DD-PBE0 on HSE06 geometries run on monoclinic HfO2 in P21/c, Lu on Hf's site next to interstitial Cu, charge -1, spin 1/2, about C1 symmetry, nucleus: Hf with 7 O at 2.08 to 2.30 Å and 1 Cu at 2.59 Å, 2.59 Å from the atom with the most spin (remark: hardly checked against measurements for such a metal; this charge is never the stable one; the orbital term is left out, and may be large; the isotropic part lacks core polarization) finished: isotropic component of the ¹⁷⁷Hf hyperfine tensor = 32.3 MHz, dipolar ¹⁷⁷Hf hyperfine coupling constant T (A∥ = a_iso + 2T) = 8.64 MHz